metathesis reaction AlHF₂ + SiH₄ → AlH₂F + SiH₃F in the gas phase; r²SCAN-D4//ωB97X-D3(BJ) (remark: not checked against measurements; the saddle lies below the separated products); activation enthalpy at 298 K relative to the separated reactants on the singlet surface: 40.5 kJ mol⁻¹
near-interfacial oxygen vacancy in the Si₄O₅N₂/Si(001) system, 0.8 Å into the amorphous Si4O5N2 from interface 1, total charge 0, reaction: among the atoms of Si-Si + HF, a step that breaks F-H and forms Si-F and Si-H; RPBE (remark: one path at one site in one model; a more direct path may be much lower; an end point may not be fully relaxed; may include a change elsewhere in the stack; more than one step, with one saddle converged; not checked against measurements); transition-state energy, ETS, with the bare neutral site and HF in the gas phase as the energy zero: 1.08 eV
Ga₂O₃ (amorphous), O atom (bonded to 3 Ga; 3.44 Å from the defect) at an O vacancy (charge 0; the missing O was bonded to 3 Ga; nearest metals Ga at 1.6 Å, Ga at 1.7 Å, Ga at 1.8 Å, Ga at 3.2 Å and Ga at 3.4 Å); r2SCAN (remark: not checked against measurements; a learned potential made the glass; with the core hole its sign may differ); initial-state O 1s core-level shift (CLS) from the mean O binding energy in the defect-free film: 0.48 eV; initial-state O 1s core-level binding energy shift relative to the same atom in the defect-free structure: 0.03 eV
amorphous InGaZnO_x (In/Ga/Zn molar ratio 1/1/2), O atom (neighbours Ga at 1.83 Å (which has 4 O), Zn at 1.91 Å (4 O), In at 2.31 Å (6 O); 2.6 Å from the defect) at interstitial H (charge -1; as H on metal; nearest metals Zn at 1.6 Å, Zn at 1.9 Å, Ga at 2.5 Å, Zn at 2.6 Å and Ga at 3.0 Å); LAK on r²SCAN geometries (remark: such values missed their lab check; a learned potential made the glass; usually not the lowest form at this charge); electric quadrupole coupling constant C_Q of the O-17 nucleus: -4.96 MHz; asymmetry ηQ of the quadrupole coupling tensor: 0.76